| compound | space group | theory | result |
|---|---|---|---|
| Sc₅In₄ | #193 | DFT (r2SCAN) | spin stiffness D 257 meV Å²; micromagnetic exchange stiffness 0.48 pJ/m |
| BiPdF₆ | #225 | DFT (r2SCAN) | magnon energy bandwidth 371 meV; spin stiffness D 2250 meV Å²; micromagnetic exchange stiffness 5.9 pJ/m |